DFT results

At the MACE-MPA-0 (machine-learned potential) level, MgPb₄Se₅ [R3̄m, #166] shows a V/N of 28.3 Å³/atom.
At the PET-OMat-S (machine-learned potential) level, PtNi₇ [P6̄m2, #187] shows a K0 of 204 GPa.
At the DFT (PBEsol) level, ordered PbGe₀.₇₅Sn₀.₂₅ [Cmm2, #35] shows a N(E) within ~0.2 eV of EF of 0.304 states/eV per atom.
At the r2SCAN+rVV10 level, Ba₂TiSnO₆ [Fm3̄m, #225] shows an E_f of -3.03 eV per atom.
According to DFT (PBEsol), CuAg₅ [Cmmm, #65] (+3% biaxial strain in the (001) plane) has an energy relative to the unstrained structure of 4.761 meV per atom and a mean in-plane stress (negative in compression) of 1.459 GPa.
At the DFT (PBEsol) level, Au2MgSiS3Se [Cm] shows a K0 of 54 GPa.
According to hybrid DFT (HSE06), Hg₃MgS₂Se₂ [Cmm2, #35] has a theoretical bandgap of 0.99 eV.
At the vdW-DF2 level, BaLaFeSnO6 [Pc] (no spin) (remark: doubtful: it includes the strain energy of another functional's geometry) shows a ΔE relative to the FM-initialized calculation of 1568 meV per Fe atom.
According to DFT (r2SCAN), B2 FeAl (+1.5% shear strain between [001] and [110]) has a magnetic moment per atom of 0.40 μB/atom.
At the DFT (r2SCAN) level, MoGa₁₂ [Im3̄, #204] (remark: doubtful) shows an E_f of -0.04 eV per atom.
Experiment gives unstrained SiO2 (amorphous, fused silica) a band gap of 9.0 eV (298 K). At the MGGAC level, coesite (SiO2) [C2/c] (-2.4% uniaxial strain along [001], other dimensions held) (remark: doubtful: a label or description may not fit the structure that was computed) shows a theoretical bandgap of 7.12 eV.
At the r2SCAN+D3(BJ) level, CAl₄Cl₆O [R3m, #160] shows a V/N of 26.2 Å³/atom.